tetragonal BaLa5In2 (P4/mmm, No. 123) by r2SCAN+rVV10 -> density ρ 6.62 g/cm3, E_compound − E_competing phases 68 meV atom⁻¹, cohesive energy 3.91 eV/atom, D(EF) 1.05 per eV per atom